* quartz (silica) (P3221), C_{O}–C_{Si} center, charge -1, spin 1/2, about C1 symmetry, nucleus: O with 2 Si at 1.58 to 1.65 Å, 2.66 Å from the atom with the most spin: DFT-HSE06 (remark: this charge is never the stable one) ¹⁷O isotropic hyperfine coupling constant -11.0 MHz, ¹⁷O anisotropic hfi parameter (A∥ − a)/2 -2.64 MHz, ¹⁷O C_Q -5.89 MHz, asymmetry of the EFG tensor 0.27, spin density integrated over the atom's Voronoi cell 0.016 electrons, site-projected net spin of s character (PAW sphere) 0.001 electrons